DFT results

When tungsten(IV) selenide (No. 187) (under an applied pressure of 8 GPa) is calculated with DFT-r2SCAN, the electron effective mass m* is 0.44 m_e. We ran r2SCAN+D3(BJ) on BaAu2F12 (No. 115) (remark: doubtful) and found that its electron effective mass m* is 1.09 m_e.